{"compound": "helvite (Be3Mn4Si3O12S)", "method": "PET-OMat-S (machine-learned potential)", "remark": "not the ground state", "B0 [GPa]": 110, "expt.": "bulk modulus = 111 GPa (helvite, single crystal, single-crystal compression)"}
{"compound": "Rb2Na2Pb4Sb3As", "space_group": "Cm", "method": "PBEsol", "B0 [GPa]": 21}
{"compound": "Ca2ScAgTe4", "space_group": "P2/m", "method": "PET-OMAD-S (machine-learned potential)", "B0 [GPa]": 49}
{"compound": "Zr2Ni4ZnAl", "space_group": "P-3m1, #164", "method": "PBEsol", "B0 [GPa]": 162}